First-principles data

Crystal	Space group	System	Functional	Electron work function [eV]
WRu3	I4/mmm	(1 0 0) slab, thickness t = 3.8 Å	hybrid DFT (HSE06)	4.5
CoNiAs	P-62m	(10-10) slab, thickness t = 20.8 Å	hybrid DFT (HSE06)	4.9
Mn2Ag2AlS6	-	(010) slab, slab thickness of about 10 Å, indexed in the ordered cell, S atoms nearest the surface replaced with O	DFT (PBEsol)	5.6
HfTi2Te6	-	Al substituting for Ti in a sheet, 1 in 8	DFT (r2SCAN)	5.1
Pt2Ni3Al5	P4/mmm	(1 0 1) slab, thickness t = 11.6 Å	DFT (r2SCAN)	4.3
Sr3RhIn3Sn2	P-62m	(10-10) slab, thickness t = 6.7 Å	HISS	3.6
Hf4C2AsS	P-6m2	(11-20) surface, 8.4 Å film	hybrid DFT (HSE06)	3.6
Fe2GeSi	P4/mmm	(110) surface, 5.9 Å film	DFT (PBEsol)	4.8
Sc3NiCu2	Cmmm	(0 1 0) slab, thickness t = 13.4 Å	mBEEF	3.5
BaCd	-	(110) slab, with a thickness of about 9 Å	DFT (r2SCAN)	2.5
NbW4	C2/m	(1 1 0) slab, thickness t = 4.2 Å	optB88-vdW	4.7
In6N3PAs2	P31m	(10-10) slab, thickness t = 17.3 Å	DFT (PBEsol)	4.5